formula & case & functional & remark & max. Xe depth relative to the highest host atom (positive below, negative above) [Å] & shortest distance reached between the projectile and any platinum atom [Å] & maximum Pt recoil energy in the slab [eV] \\
\hline
clean Pt(111) surface & one impact of a neutral 6.8 eV Xe atom, incident at 30° from the normal, on a line that passes 0.53 Å from Pt at the top and 0.58 Å from Pt 2.3 Å below the top, slab at 0 K & r2SCAN molecular dynamics & one trajectory, not a mean & -1.72 & 2.09 & 2.98 \\